{"formula": "Pnma Ca2GeO4(100) covered by Pmc21 InGaN2(110) [wurtzite (10-10)]", "xc": "r2SCAN+rVV10 with HSE06 band edges", "valence offset (film less substrate) [eV]": 2.10, "conduction offset (film less substrate) [eV]": -1.76}
{"formula": "P41212 TeO2(110) on P21/c LaVO4(001)", "xc": "r2SCAN+rVV10 with HSE06 band edges", "valence offset (film less substrate) [eV]": 1.55, "conduction offset (film less substrate) [eV]": 0.56}
{"formula": "I-42d AgAlS2(103) covered by I-42d CuAlSe2(103), fit 2", "xc": "r2SCAN+rVV10", "remark": "not checked against measurements", "valence offset (film less substrate) [eV]": 1.18, "conduction offset (film less substrate) [eV]": 0.18}
{"formula": "F-43m ZnSe(100) covered by I4/mmm Ca2ZnN2(001)", "xc": "r2SCAN+rVV10 with HSE06 band edges", "valence offset (film less substrate) [eV]": 0.78, "conduction offset (film less substrate) [eV]": 0.03}
{"formula": "Fdd2 Sr3P4(010) covered by R-3m MgAl2Se4(0001)", "xc": "r2SCAN+rVV10 with HSE06 band edges", "valence offset (film less substrate) [eV]": -1.43, "conduction offset (film less substrate) [eV]": -0.97}
{"formula": "R-3 CrI3(0001) covered by P63/mmc WSe2(0001)", "xc": "r2SCAN+rVV10 with HSE06 band edges", "valence offset (film less substrate) [eV]": 0.62, "conduction offset (film less substrate) [eV]": 0.56}
{"formula": "P3121 Te(10-10) on P21/c Bi2O3(010)", "xc": "r2SCAN+rVV10 with HSE06 band edges", "valence offset (film less substrate) [eV]": 1.61}
{"formula": "I-42d AgInSe2(103) on P63/mmc MoS2(0001)", "xc": "r2SCAN+rVV10 with HSE06 band edges", "valence offset (film less substrate) [eV]": -0.26, "conduction offset (film less substrate) [eV]": -0.82}
{"formula": "F-43m CdSe(100) on P-4m2 AlInAs2(001) [zincblende (100)], fit 4", "xc": "r2SCAN+rVV10 with HSE06 band edges", "remark": "not checked against measurements", "valence offset (film less substrate) [eV]": -0.51, "conduction offset (film less substrate) [eV]": -0.51}
{"formula": "F-43m BAs(110) covered by P21/c NdS2(100)", "xc": "r2SCAN+rVV10 with HSE06 band edges", "remark": "4f levels left out", "valence offset (film less substrate) [eV]": -0.90, "conduction offset (film less substrate) [eV]": -1.64}
{"formula": "R-3m RbTmO2(10-14) covered by C2/m SrBi2O4(100)", "xc": "r2SCAN+rVV10 with HSE06 band edges", "remark": "4f levels left out", "valence offset (film less substrate) [eV]": -0.05, "conduction offset (film less substrate) [eV]": -1.63}
{"formula": "I41/amd TiO2(101) covered by P-3m1 HfS2(0001)", "xc": "r2SCAN+rVV10 with HSE06 band edges", "valence offset (film less substrate) [eV]": 1.61, "conduction offset (film less substrate) [eV]": -0.13}
{"formula": "Fm-3m PbS(100) on C2/m BiS2(10-1)", "xc": "r2SCAN+rVV10 with HSE06 band edges", "valence offset (film less substrate) [eV]": 0.99}
{"formula": "Fd-3m MgAl2O4(110) covered by P-4m2 InGaP2(112) [zincblende (110)]", "xc": "r2SCAN+rVV10 with HSE06 band edges", "valence offset (film less substrate) [eV]": 3.48, "conduction offset (film less substrate) [eV]": -2.01}
{"formula": "P-3m1 HfS2(0001) covered by P-3m1 ZrSe2(0001)", "xc": "r2SCAN+rVV10 with HSE06 band edges", "valence offset (film less substrate) [eV]": 1.15, "conduction offset (film less substrate) [eV]": 0.15}
{"formula": "Pnma Sb2Se3(100) covered by I-42m Cu2CdGeSe4(001)", "xc": "r2SCAN+rVV10 with HSE06 band edges", "valence offset (film less substrate) [eV]": 0.65, "conduction offset (film less substrate) [eV]": 0.14}
{"formula": "I-42d CuBSe2(110) covered by P21/c La2SiO5(10-1)", "xc": "r2SCAN+rVV10 with HSE06 band edges", "valence offset (film less substrate) [eV]": -2.58, "conduction offset (film less substrate) [eV]": 1.32}
{"formula": "P42/mnm GeO2(110) on Fm-3m Cs2GeF6(110)", "xc": "r2SCAN+rVV10 with HSE06 band edges", "valence offset (film less substrate) [eV]": 3.86, "conduction offset (film less substrate) [eV]": -1.18}
{"formula": "I-42m Cu2CdSiTe4(001) covered by Imma Zn2SnO4(001) [spinel (100)]", "xc": "r2SCAN+rVV10 with HSE06 band edges", "valence offset (film less substrate) [eV]": -1.96, "conduction offset (film less substrate) [eV]": -0.28}
{"formula": "P63/mmc WS2(0001) covered by P42/mnm MgF2(101)", "xc": "r2SCAN+rVV10 with HSE06 band edges", "valence offset (film less substrate) [eV]": -4.88, "conduction offset (film less substrate) [eV]": 3.25}
{"formula": "Pnma ThSe2(101) covered by I-42d SiO2(100)", "xc": "r2SCAN+rVV10 with HSE06 band edges", "valence offset (film less substrate) [eV]": -4.24, "conduction offset (film less substrate) [eV]": 2.53}
{"formula": "I-42d AgInS2(103) covered by I-42d AgAlSe2(103), fit 4", "xc": "HSE06", "remark": "not checked against measurements", "valence offset (film less substrate) [eV]": 0.09, "conduction offset (film less substrate) [eV]": 0.95}
{"formula": "P21/c SrNb2O6(010) covered by I-42d CuInS2(110)", "xc": "r2SCAN+rVV10 with HSE06 band edges", "valence offset (film less substrate) [eV]": 3.14, "conduction offset (film less substrate) [eV]": -0.18}
{"formula": "I4/mcm BaTe2(100) covered by F-43m AlSb(111)B", "xc": "r2SCAN+rVV10 with HSE06 band edges", "valence offset (film less substrate) [eV]": 0.22, "conduction offset (film less substrate) [eV]": 0.69}
{"formula": "Pna21 MgSiN2(010) covered by R-3m B6O(01-12)", "xc": "r2SCAN+rVV10 with HSE06 band edges", "valence offset (film less substrate) [eV]": 1.84, "conduction offset (film less substrate) [eV]": -0.94}
{"formula": "P-4m2 AlInP2(100) [zincblende (110)] covered by F-43m BeTe(110), fit 2", "xc": "r2SCAN+rVV10 with dielectric-dependent hybrid r2SCAN band edges", "remark": "not checked against measurements", "valence offset (film less substrate) [eV]": 0.32, "conduction offset (film less substrate) [eV]": 0.67}
{"formula": "P-4m2 InGaSb2(100) [zincblende (110)] covered by F-43m CdTe(110)", "xc": "HSE06", "remark": "not checked against measurements", "valence offset (film less substrate) [eV]": -0.89, "conduction offset (film less substrate) [eV]": 0.29}
{"formula": "F-43m BP(111)B covered by P63/mmc BN(0001)", "xc": "r2SCAN+rVV10 with HSE06 band edges", "valence offset (film less substrate) [eV]": -0.97, "conduction offset (film less substrate) [eV]": 2.60}
{"formula": "P-4m2 AlGaAs2(100) [zincblende (110)] covered by F-43m AlAs(110)", "xc": "r2SCAN+rVV10 with dielectric-dependent hybrid r2SCAN band edges", "remark": "not checked against measurements", "valence offset (film less substrate) [eV]": -0.33, "conduction offset (film less substrate) [eV]": 0.05}
{"formula": "F-43m CdS(110) covered by F-43m AlAs(110)", "xc": "HSE06", "valence offset (film less substrate) [eV]": 0.97}
{"formula": "Pbca PdSe2(001) covered by Pnma Sb2S3(100)", "xc": "r2SCAN+rVV10 with HSE06 band edges", "valence offset (film less substrate) [eV]": -0.75}
{"formula": "P63/mmc WSe2(0001) covered by Cmcm InVO4(010)", "xc": "r2SCAN+rVV10 with HSE06 band edges", "valence offset (film less substrate) [eV]": -4.19, "conduction offset (film less substrate) [eV]": -0.96}